Task: estimate the r2SCAN-D4//PBE0-D3(BJ) result for the gas-phase reaction NiHF → Ni + HF (remark: not checked against measurements).
Answer: ΔH‡_298K for a single step 171.3 kJ/mol

Task: estimate the r2SCAN+rVV10//rev-vdW-DF2 result for the elementary step CH2CH* + * → CH2C* + H* on Ir(111) (remark: the same calculation in rev-vdW-DF2 missed its lab check).
Answer: energy barrier for the surface reaction from the adsorbed initial state 0.04 eV

Task: estimate the r2SCAN+rVV10 result for MoO2Cl2 adsorbed on a full inhibitor layer of butylphosphonic acid (bound by BuPO3H2 → PC4H10O3* + ½ H2; 5.4 per nm²) on clean copper (111) surface (1.48 nm² cell) (remark: not checked against measurements).
Answer: energy change on adsorption of the intact molecule (negative if bound) -0.38 eV

Task: estimate the GGA-PBEsol result for Mn on a lattice site in fcc nickel (remark: the same calculation in RPBE missed its lab check).
Answer: relaxation volume 1.6 Å3, dE_f/dε for biaxial strain in the (111) plane, tension positive -33 meV/% and dE_f/dε (uniaxial stress ∥ [100], tensile ε > 0) -6 meV/%

Q: What does r2SCAN-D4/SMD//B3LYP-D4 with no outer waters give for the aqueous equilibrium [Ce(H2O)9]⁴⁺ + C2O4²⁻ ⇌ [Ce(C2O4)(H2O)6]²⁺ + 3 H2O (ligand, in any protonation state: oxalate) (remark: the same calculation in ωB97M-V/SMD missed its lab check; the method's mean absolute error on like measurements is 8.8 log units)?
A: The lg K for complex formation at 25 °C is 28.8.

Q: What does DD-r2SCAN give for a vacancy of Hf next to a vacancy of O in monoclinic HfO2 [P21/c] (in its lowest form at each charge) (remark: the supercell may bias an open shell's anisotropy; a doubtful electronic state; not checked against measurements)?
A: The ∂E^f/∂ε_biax, (001) plane, tensile ε > 0, q = -3, E_F = VBM is -137 meV/% and the dE^f/dε under [100] uniaxial tension, charge state -3, E_F = E_V is -176 meV/%.

Q: What does LAK on r2SCAN geometries give for an H atom (of a hydroxyl; nearest O at 1.002 and 1.57 Å; its O has Ga at 1.90 Å (which has 4 O), Ga at 1.90 Å (4 O)) at an O vacancy holding two H (charge +2; as one H on metal and a hydroxyl; the missing O was bonded to 1 In and 2 Ga; nearest metals In at 2.0 Å, Ga at 2.2 Å, Ga at 2.2 Å, Ga at 3.2 Å and In at 3.3 Å) in amorphous In-Ga oxide (In:Ga = 1:1) (remark: such values missed their lab check, which had only other elements; a learned potential made the glass; the structure isn't a minimum in HSE06)?
A: The NQCC C_Q for ²H is 0.187 MHz and the EFG asymmetry parameter η is 0.07.

Q: What does RPBE//r2SCAN+rVV10 give for β-Si3N4(0001) with 6.0 OH and 6.0 NH per nm², after Cl-for-OH exchange at 6.0 per nm² (1.50 nm² cell) (remark: the starting surface has a lower form)?
A: The E_vac(modified) − E_vac(unmodified), each relative to the potential deep in the slab is -0.08 eV.

Task: estimate the scalar-relativistic r2SCAN result for the isolated neutral Ti–Rh diatomic system (lowest electronic state found, classical scattering by the repulsive part of the potential, by centre-of-mass energy) (remark: not checked against measurements).
Answer: cross section for momentum transfer at an energy of 100 eV 3.62 Å², cross section for momentum transfer at an energy of 300 eV 2.36 Å², cross section for momentum transfer at an energy of 1000 eV 1.35 Å² and cross section for momentum transfer at an energy of 3000 eV 0.692 Å²

Q: What does PBEsol ΔSCF on r2SCAN+rVV10 geometries give for a surface Si atom (bonded to 3 Si, and to Cl of the adsorbate; 0.3 Å below the adsorbate-free surface's top heavy atom) beside the adsorbed product of the step MoO2Cl2 → MoO2Cl* + Cl* on bare Si(100), with buckled dimers (p(2×2)) (coverage 0.85 per nm²) (remark: its lab check passed, but had no case like this; the product may have lower forms; less sure, as electrons probably drifted into a level that the hole pulls down)?
A: The Si 2p3/2 XPS binding energy referred to the vacuum level of the surface before adsorption and calibrated to a single measured peak is 105.16 eV and the Si 2p3/2 binding energy shift relative to the substrate peak is 0.82 eV.

Q: What does optB88-vdW//rev-vdW-DF2 give for the elementary step CH3C(CH)O* + * → CH3C(C)O* + H* on Mo(110) (remark: the same calculation in rev-vdW-DF2 missed its lab check)?
A: The energy barrier for the surface reaction from the adsorbed initial state is 0.73 eV.

Q: What does PBEsol + Boltzmann transport with a constant relaxation time give for vulcanite copper monotelluride [Pmmn] (r2SCAN structure, axes a < b < c) (remark: the same calculation in r2SCAN missed its lab check on Hall coefficients for a constant mean free path; without dispersion, so weakly bound layers or chains may lie too far apart; the lattice has imaginary phonons at 295 K in one or more functionals; so anisotropic that a polycrystal's value can lie far from the mean; numerically unsure, as it hardly conducts in one direction)?
A: The low-field Hall coefficient R_0 for H ∥ a at T = 295 K is -7.33 ×10⁻¹⁰ m³/C, the ordinary low-field Hall coefficient R_H for B ∥ b at 295 K (negative for electrons) is -6.02 ×10⁻¹⁰ m³/C, the initial slope dρ_H/dB of the ordinary Hall resistivity at 295 K for B ∥ c (negative if electron-like) is 1.20 ×10⁻¹⁰ m³/C and the direction-averaged ordinary low-field Hall coefficient R_H at 295 K (negative for electrons) is -4.05 ×10⁻¹⁰ m³/C.